Computed values

We ran ωB97M-V/SMD//B3LYP-D4 on the aqueous-phase reaction of HF$_{2}$⁻ with SiH$_{2}$(OH)-SiF$_{3}$ (Si cluster model) that breaks the Si-Si bond (with 3 extra explicit water molecules and 1 M etchant, via an associative route) (remark: this method missed its lab check) and found that its Gibbs energy barrier at 25 °C (largest rise from the reactants or any minimum reached first) is 22.1 kJ/mol, its log10 of the Eyring rate per bond in s⁻¹ (25 °C, 1 mol/L of etchant) is 8.9 and its log10 of the second-order Eyring rate constant per bond in L mol⁻¹ s⁻¹ (25 °C, dilute limit) is 8.9.
We ran ωB97M-V/C-PCM//B3LYP-D4 on the cleavage of the Ge–Si bond by aqueous HF$_{2}$⁻ in the GeH(GeH$_{3}$)$_{2}$-SiH$_{3}$ cluster model of SiGe (with 3 extra water molecules treated explicitly, 1 mol L⁻¹ etchant, direct pathway involving no adduct) (remark: this method missed its lab check; ωB97M-V's barriers for Ge and SiGe are far above those from measured etch rates) and found that its Gibbs energy barrier at 25 °C (largest rise from the reactants or any minimum reached first) is 182.0 kJ/mol and its log10 of the Eyring rate per bond in s⁻¹ (25 °C, 1 mol/L of etchant) is -19.1.
When the aqueous cleavage of the Si-F bond of Si(OSiH3)3-F (a cluster model of fluorinated SiO2) by water (helped by F⁻) (with 3 extra explicit water molecules and 1 M etchant, via an associative route) is calculated with ωB97M-V/SMD//B3LYP-D4 (remark: this method missed its lab check), the Gibbs energy barrier at 25 °C (largest rise from the reactants or any minimum reached first, even off the path) is 54.6 kJ/mol, the log10 of the Eyring rate per bond in s⁻¹ (25 °C, 1 mol/L of etchant) is 3.2 and the log10 of the second-order Eyring rate constant per bond in L mol⁻¹ s⁻¹ (25 °C, dilute limit) is 3.7.
When the attack of H$_{3}$PO$_{4}$ in water that splits the Al–O bond of the anionic aluminum silicate model cluster [Al(OH)$_{3}$–OSi(OH)$_{3}$]⁻ (3 extra explicit H2O, [etchant] = 1 M, incoming ligand coordinates to the metal first) is calculated with PBE0-D3(BJ)/SMD//B3LYP-D4 (remark: this method missed its lab check; the metal has fewer neighbors than in many solids, so may react far more easily than its film; the metal may hold too few waters; ωB97M-V's barriers on metals are below measured ones; forms with a further bridge, which can be much lower, were left out), the Gibbs energy barrier at 25 °C (largest rise from the reactants or any minimum reached first) is 48.3 kJ/mol and the log10 of the Eyring rate per bond in s⁻¹ (25 °C, 1 mol/L of etchant) is 4.3.
We ran ωB97M-V/C-PCM//B3LYP-D4 on the aqueous cleavage of the Sn-O bond of Sn(OH)3-OGa(OH)2(H2O) (a cluster model of an oxide of In, Ga, Zn or Sn, such as IGZO or ITO) by H2O2 (keeping its O-O bond) (+3 explicit H₂O, c(etchant) = 1 mol/L, metal first coordinates the entering group, alternative to the most favorable path found) (remark: this method missed its lab check; the metal has fewer neighbors than in many solids, so may react far more easily than its film; the metal may hold too few waters; ωB97M-V's barriers on metals are below measured ones; forms with a further bridge, which can be much lower, were left out) and found that its Gibbs energy barrier at 25 °C (largest rise from the reactants or any minimum reached first) is 66.4 kJ/mol.
When the cleavage of the Al–O bond by aqueous H$_{2}$PO$_{4}$⁻ in the Al(OH)$_{2}$(H$_{2}$O)-OAl(OH)$_{2}$(H$_{2}$O) cluster model of Al$_{2}$O$_{3}$ (3 extra explicit H2O, [etchant] = 1 M, incoming ligand coordinates to the metal first) is calculated with PBE0-D3(BJ)/SMD//B3LYP-D4 (remark: this method missed its lab check; the metal has fewer neighbors than in many solids, so may react far more easily than its film; the metal may hold too few waters; ωB97M-V's barriers on metals are below measured ones; forms with a further bridge, which can be much lower, were left out), the Gibbs energy barrier at 25 °C (largest rise from the reactants or any minimum reached first) is 41.9 kJ/mol and the log10 of the Eyring rate per bond in s⁻¹ (25 °C, 1 mol/L of etchant) is 5.5.
When the breaking of the Si-O bond in a cluster model of SiO$_{2}$, Si(OH)$_{3}$-OSiH$_{3}$, on reaction with F⁻ in the aqueous phase (1 further explicit water, etchant at 1 mol/L, associative path) is calculated with LC-ωPBE-D3(BJ)/SMD//B3LYP-D4 (remark: this method missed its lab check; with so few waters the separated reactants lie too high, so the etchant seems too reactive), the Gibbs energy barrier at 25 °C (largest rise from the reactants or any minimum reached first) is 45.8 kJ/mol and the log10 of the Eyring rate per bond in s⁻¹ (25 °C, 1 mol/L of etchant) is 4.8.
When Ge–H bond oxidation by peracetic acid (PAA) in water for the Ge(SiH$_{3}$)$_{3}$-H cluster model of SiGe (3 additional explicit water molecules, 1 M etchant, single-step oxidation) is calculated with ωB97M-V/SMD//B3LYP-D4 (remark: this method missed its lab check; B3LYP-D4 and ωB97M-V disagree, so the saddle may be misplaced; probably too high, as this functional overestimates saddles with a long O-O bond; ωB97M-V's barriers for Ge and SiGe are far above those from measured etch rates), the Gibbs energy barrier at 25 °C (largest rise from the reactants or any minimum reached first) is 127.0 kJ/mol, the log10 of the Eyring rate per bond in s⁻¹ (25 °C, 1 mol/L of etchant) is -9.5 and the log10 of the second-order Eyring rate constant per bond in L mol⁻¹ s⁻¹ (25 °C, dilute limit) is -9.5.